DFT results

* baddeleyite-type hafnium oxide, palladium-on-hafnium substitution (Pd(Hf)), charge +1, spin 1/2, about C1 symmetry, nucleus: O with 1 Pd at 2.01 Å and 2 Hf at 2.32 to 2.33 Å, with the most spin: DD-PBE0 on HSE06 geometries isotropic hyperfine parameter a for ¹⁷O -54.2 MHz, anisotropic part b of the ¹⁷O hyperfine interaction (A∥ = a_iso + 2b) -124 MHz, ¹⁷O quadrupolar coupling constant CQ -12.0 MHz, spin-up minus spin-down electron count in the atom's Voronoi cell 0.845 electrons